RPBE//r²SCAN+rVV10 predicts that the reaction O-GeCl3* + Sb(SiMe3)3 → O-GeCl2(Sb(SiMe3)2)* + SiMe3Cl (ligand swap with a co-reactant; following O-H* + GeCl4 → O-GeCl3* + HCl; the grafted Ge is bonded to one O of the surface) on OH-terminated α-cristobalite SiO2(101), 4.9 single SiOH/nm² (1.63 nm² surface cell) (remark: not checked against measurements) has a reaction energy from separated reactants to separated products of -0.84 eV, a reaction energy ΔE, separated reactants → separated products, at the most favorable site found of -0.99 eV, an energy change from separated reactants to products still adsorbed on the surface of -0.62 eV and an energy required to desorb the gaseous product of -0.22 eV. r²SCAN+rVV10 predicts that the ligand transfer F* + SiHCl(CH3)2 → H* + SiFCl(CH3)2, which hands H to a top In atom (originally bonded to 6 F) on InF3(01-12) surface (1.17 nm² surface cell) has a change in zero-point energy on adsorption, before reaction of 0.02 eV. r2SCAN gives Hf on Al's site next to Zn on Al's site in alpha-Al2O3 (space group R-3c) (charge 0, atom: O with 2 Al at 1.84 Å, 1 Hf at 2.05 Å and 1 Zn at 2.31 Å, 2.0 Å from the defect) a ground-state Bader charge of O of -1.53 e and a Bader charge difference Δq of O (defective minus pristine crystal) of 0.15 e. transition-state theory on HSE06-D3(BJ)//r²SCAN+rVV10 with a ωB97M-V cluster correction predicts that the etch step (*Si)2(*SiH)Si(NH2) + HF(g) + H2O(g) → (*Si)2SiF(NH2) + *SiH2 + H2O(g) (HF breaking the Si-Si dimer bond, with H2O as the proton's relay) on Si(100)-(2×1) surface with one NH2 and one H per dimer (all NH2 on the same side of the dimer row) (1.18 nm² surface cell) (remark: r2SCAN+rVV10 missed its lab check on barriers) has a decadic logarithm of the barrier-crossing rate constant in s⁻¹ from the adsorbed state at 25 °C of -22.9, a decadic logarithm of the barrier-crossing rate constant in s⁻¹ from the adsorbed state at 250 °C of -7.5 and a decadic logarithm of the barrier-crossing rate constant in s⁻¹ from the adsorbed state at 600 °C of 0.8. PBEsol on HSE06 geometries predicts that Fe on Ga's site next to Mg on Ga's site in beta-Ga2O3 (space group C2/m) (charge 0, spin 2, on the Ga site with 6 O at a mean 2.00 Å and the Ga site with 6 O at a mean 2.00 Å, about C1 symmetry, nucleus: Ga with 4 O at 1.82 to 1.88 Å, 3.33 Å from the atom with the most spin) (remark: the isotropic part lacks core polarization) has a ⁶⁹Ga isotropic hyperfine coupling of 9.79 MHz and a b(⁶⁹Ga) (axial hf term, A∥ = a + 2b) of 1.39 MHz. binary-encounter-Bethe (BEB) theory on G0W0 levels//ωB97X-D3(BJ) gives gaseous Mg(allyl)2 (name: bis(allyl)magnesium) (remark: not checked against measurements) an electron ionization (EI) cross-section peak energy of 66 eV. RPBE on rescaled rev-vdW-DF2 geometries predicts that interstitial oxygen just below the silicon-terminated (021) surface of ZrSi2 (axes c < a < b, the most weakly bound atom of an adsorbed layer of 4.9 O atoms/nm² (3 per cell), with the others left on the surface, most stable site 2.58 to 5.16 Å deep) (remark: the same calculation in rev-vdW-DF2 missed its lab check on pure metals) has a relative energy vs. surface O of 1.95 eV. r²SCAN+rVV10 gives BCl3 on hydroxylated m-ZrO2 (-111) with 2.3 on-top OH, 2.3 bridging OH and 2.3 co-adsorbed H2O molecules per nm² (molecular adsorption, coverage 0.75 nm⁻²) (remark: a bond of the surface opens) a shortest interfacial Cl-Zr bond, adsorbate Cl to substrate Zr of 2.75 Å, a shortest interfacial B-O bond, adsorbate B to substrate O of 1.36 Å, a minimum H-bond length, surface O-H···Cl (H···acceptor distance) of 2.29 Å and a largest Δr(B–Cl) upon adsorption of 0.311 Å.